According to r²SCAN+rVV10, against HSE06's band edges, a Sb substitutional on S in Mg₂CdSeS₂ in Cmc2₁, no. 36 has a position of the defect's donor level below E_CBM of 2.19 eV, an acceptor CTL w.r.t. VBM of 1.99 eV and a min(ET − EV, EC − ET) for the deepest defect level of 1.45 eV. According to r2SCAN meta-GGA, an YFe₆Ga₆(001) slab in Immm, no. 71 has a surface energy σ of 1.7 J/m2. According to r2SCAN meta-GGA, Al2S3 in R-3c has a magnetic moment per atom of 0.0 μ_B/atom. According to r2SCAN meta-GGA, AlTi4N3 in P63/mmc (species: O2) has a −ΔE_rxn for O₂ uptake of 10.14 eV per molecule and a relative mass taken up as O₂ in the first step of 11.7 %. At the r2SCAN meta-GGA level, Sc2HfTaN4 in P-6m2 shows a density of 9.47 g/cc, a formation energy ΔEcp relative to the most competing phases of 49 meV per atom, an energy of cohesion of 7.13 eV per atom and a DOS(EF) of 0.24 per eV per atom. At the r2SCAN meta-GGA level, Sc2RhIn in P4/mmm shows a calculated E_gap of 0.0 eV. At the r2SCAN meta-GGA level, a Zr₄AuIn₃(103) slab in P4/mmm, no. 123 shows a surface energy σ of 1.5 J/m2. At the r2SCAN meta-GGA level, Li₄Ag₄In in I4/mmm, no. 139 shows a bulk modulus of 51 GPa. According to HSE06 hybrid DFT, TlBrCl in Fmm2, no. 42 has a calculated smallest direct gap of 3.20 eV. At the r2SCAN meta-GGA level, AgBiPtS₂ in Cmc2₁, no. 36 shows a density of 8.65 g/cc, a formation energy ΔEcp relative to the most competing phases of 115 meV per atom and an energy of cohesion of 3.61 eV per atom. At the HSE06 hybrid DFT level, Ho3Al5O12 in Ia-3d (remark: 4f levels left out) shows a calculated E_gap of 6.4 eV. According to r²SCAN+rVV10, Ba₂Sr₂As₂O in I4/mmm, no. 139 has a magnetic moment per atom of 0.0 μ_B/atom. At the HSE06 hybrid DFT level, ZnMnF6 in R-3 shows a formation energy of -2.5 eV per atom. At the r2SCAN meta-GGA level, a LaMo₆Se₈(11-20) slab in R-3, no. 148 shows a work function Φ of 5.1 eV. At the r²SCAN+rVV10 level, an Y₂InSe(10-14) slab in R-3m, no. 166 shows a surface energy σ of 0.9 J/m2. According to r²SCAN+rVV10, B20 RuGe in P213 has a density of 10.19 g/cc, a formation energy ΔEcp relative to the most competing phases of 3 meV per atom and an energy of cohesion of 5.66 eV per atom. At the r2SCAN meta-GGA level, a Hf₂Ta₂Al₃(11-21) slab in P6/mmm, no. 191 shows a surface energy σ of 2.2 J/m2. According to r2SCAN meta-GGA, Rb₂NaAu₂ in Immm, no. 71 has a formation energy of -0.2 eV per atom. According to r²SCAN+rVV10, CaMgPb in Pnma, no. 62 has a bulk modulus of 42 GPa. According to r²SCAN+rVV10, SnGe₇ in P-43m, no. 215 has a bulk modulus of 68 GPa. At the HSE06 hybrid DFT level, Sr₂Cu₂CoO₂S₂ in I4/mmm, no. 139 shows a calculated smallest direct gap of 2.64 eV. According to r2SCAN meta-GGA, ScInS₃ in Cmc2₁, no. 36 has a magnetic moment per atom of 0.0 μ_B/atom. At the r²SCAN+rVV10 level, AgPbCuHgTe4 in I-4 shows a magnetic moment per atom of 0.0 μ_B/atom. At the r2SCAN meta-GGA level, BiTaO4 in Pnna shows a formation energy of -2.4 eV per atom. According to r2SCAN meta-GGA, ZrVW in Imma, no. 74 has a volume of 17 Å³/atom. According to r²SCAN+U+rVV10, V7O13 in P-1 has a bulk modulus of 213 GPa. At the r²SCAN+rVV10 level, a CsHgSbSe₃(102) slab in Cmc2₁, no. 36 shows a surface energy σ of 0.3 J/m2. At the r2SCAN meta-GGA level, CaAlB4 in Cmmm shows a volume of 10 Å³/atom. At the the study of adsorption in HSE06 (starting from r²SCAN+rVV10's structures) level, a C₆H₁₈B₁₀O₂(111) slab in P-1, no. 2 shows a HSE06 adsorption energy of CO of -0.02 eV. According to r2SCAN meta-GGA, Y₂Te₄O₁₁ in C2/c, no. 15 has a volume of 15 Å³/atom. According to r²SCAN+rVV10, AgSn₃Te₄ in P2/c, no. 13 has a calculated E_gap of 0.0 eV. At the HSE06+D3 level, a neutral Se vacancy in Ca₂Bi₂Se₅ in P-3m1, no. 164 (at the Se-rich extreme) shows a formation enthalpy of 2.3 eV.